1. Pd3P on 3C-SiC(110): r²SCAN with HSE06 band edges (remark: this method failed its lab check) n-type Schottky barrier 0.39 eV, p-type Schottky barrier 1.83 eV
2. film of hexagonal TaSi2 (10-11) on orthorhombic InPO4 (011): r²SCAN+rVV10 with HSE06 band edges (remark: this method failed a lab check: a barrier's change between two metals on one substrate) n-type Schottky barrier 1.09 eV, p-type Schottky barrier 3.43 eV
3. monolayer h-BN in contact with RuO2 (110): r²SCAN+rVV10 with HSE06 band edges n-type Schottky barrier 4.275 eV, p-type Schottky barrier 1.346 eV
4. Cu (111) coating on BaO (001): r²SCAN+rVV10 with HSE06 band edges n-type Schottky barrier 1.70 eV